Computed values

r²SCAN+rVV10//rev-vdW-DF2 gives the elementary step acac* + N₂H₄* -> Hacac* + NH₂NH* on the Ir(100) surface (Hacac: acetylacetone (enol), acac: acetylacetonate) (remark: not checked against measurements) a reaction energy with each species adsorbed separately of -0.29 eV.
RPBE//rev-vdW-DF2 gives the reaction Al(CH3)* → Al* + CH3* on Al-terminated Al3Ti(110) precovered with 5.7 Al(CH3) per nm² (1.4 nm² surface supercell) (remark: this method puts whole depositions too far uphill; the layer rearranges into a lower form than its reference; the layer has a lower arrangement that the search missed; the search may have missed a lower arrangement of the layer) a reaction energy with each species adsorbed separately of 0.03 eV.
optB88-vdW//rev-vdW-DF2 gives the reaction Ta((CH3)3CN)(N(CH3)2)2(NH2)* → Ta((CH3)3CN)(N(CH3)2)2* + NH2* on N-terminated ε-TaN(10-11) (remark: this method puts whole depositions too far uphill) a reaction energy with each species adsorbed separately of -1.11 eV.
r²SCAN+rVV10//rev-vdW-DF2 gives the reaction Al(N(CH3)2)2I* → Al(N(CH3)2)2* + I* on Al/Cu-terminated θ-CuAl2(101) (remark: this method puts whole depositions too far uphill) a reaction energy with each species adsorbed separately of 0.17 eV.
rev-vdW-DF2 on r²SCAN+rVV10 geometries predicts that the reaction As-Se + H2 → As-H + H-Se of one molecule with one As-Se bond in amorphous phase of As₂Se₃ (at a typical As–Se–As linkage of 91°, breaking bond 2.42 Å, target As bonded to 3 Se, leaving Se to 2 As) (remark: the same calculation in r2SCAN+rVV10 missed its lab check on reaction energies; a learned potential made the glass; the attacked bond doesn't fully break) has a reaction energy relative to the gas-phase molecule and the pristine glass (negative = exothermic) of 0.91 eV.
rev-vdW-DF2 predicts that the splitting of adsorbed SiH₂Cl₂ into adsorbed SiHCl₂ and one hydrogen adatom on Si-terminated TaSi₂(101̄2) with silicon predeposited at an areal density of 11.8 atoms/nm² (1.53 nm² surface supercell) (remark: not checked against measurements) has a reaction energy with each species adsorbed separately of -1.05 eV.
rev-vdW-DF2 predicts that the reaction AlH(MeCp)* → Al(MeCp)* + H* on Al-terminated D023-ZrAl3(110) (remark: this method puts whole depositions too far uphill) has a reaction energy with each species adsorbed separately of 0.05 eV.
RPBE//rev-vdW-DF2 predicts that the reaction Si3H8* → SiH3SiHSiH3* + H* on Si-terminated tetragonal MoSi2(112) precovered with 3.6 (Cp) per nm² (1.65 nm² cell) (remark: not checked against measurements; the layer rearranges into a higher form than its reference, and a lower one may exist; the search may have missed a lower arrangement of the layer) has a reaction energy with each species adsorbed separately of 1.18 eV.
HSE06-D3(BJ)//r²SCAN+rVV10 gives the ligand transfer O* + PF5 → O-PF4* + F*, which hands F to a top Si atom (originally bonded to 4 O) on amorphous SiO2 with 1.4 free OH per nm² (1.45 nm² cell) (remark: not checked against measurements; one patch of a glass that a learned potential made; other bonds change too; the site is in a strained three-membered ring; the surface is metastable, as it has a lower form) a ΔE_rxn (separated reactants → product) of -2.13 eV.
rev-vdW-DF2//r²SCAN+rVV10 predicts that the etch step (*Ge)GeCl3 + Cl(g) → *Ge• + GeCl4(g) (Cl• breaking the last Ge-Ge back bond; once the site has reacted with 2 HCl) on Ge(111) terminated with one H per outermost Ge atom (surface unit cell of 1.25 nm²) (remark: not checked against measurements; its electronic state is in doubt; without the halogen atom's spin-orbit coupling) has an E_rxn, isolated reactants to isolated products of -2.08 eV and a ΔE from separated reactants to adsorbed products, prior to desorption of -2.43 eV.
rev-vdW-DF2 gives the reaction (EtCp)* → cyclo[C(CH2CH2)CHCHCHCH]* + H* on Al/Ru-terminated RuAl(110) (remark: not checked against measurements) a reaction energy with each species adsorbed separately of -0.24 eV.
r²SCAN+rVV10//rev-vdW-DF2 predicts that HCO(a) → CO(a) + H(a) on the Al-terminated (100) face of NiAl (remark: not checked against measurements) has a reaction energy with each species adsorbed separately of 0.51 eV.
optB88-vdW//rev-vdW-DF2 predicts that COOH(a) → CO₂(a) + H(a) on the Al-terminated (101̄1) face of Ni₂Al₃ (remark: not checked against measurements) has a reaction energy with each species adsorbed separately of -0.94 eV.
RPBE//rev-vdW-DF2 predicts that the reaction SiH3Cl* → SiH2Cl* + H* on Si/Ti-terminated Ti5Si3(0001) (remark: not checked against measurements; the program warned about an electronic state) has a reaction energy with each species adsorbed separately of -0.99 eV.
rev-vdW-DF2//r²SCAN+rVV10 gives the etch step *ZnF + *O + HF(g) + HF(g) → *ZnF-F + *O-H + HF(g), where F is shared with Zn and Zn (HF splitting its H-F bond over ZnF and O, with a second HF as the proton's relay) on wurtzite-phase ZnO(0001) after fluorination, with 5.6 bridging F per nm² (1.08 nm² cell, site where one oxygen atom initially has bonds of 1.95, 2.01, 2.04 and 2.05 Å to zinc) (remark: not checked against measurements; the polar slab has an unscreened field) an E(separated products) − E(separated reactants) of -0.68 eV.
RPBE//r²SCAN+rVV10 predicts that the etch step SF4(g) → 3 F (each on 1 Si) + SF (on 1 N), with the surface's Si-N parted, and Si-N and Si-N formed (SF4 breaking its S-F bond) on bare β-Si3N4(0001) (1.50 nm² cell) (remark: not checked against measurements; the surface is metastable, as it has a lower form) has a ΔE (separated reactants → product) of -6.70 eV.